C14 Os₂Sc
functional: PBEsol
spin moment of Os: 0.00 μB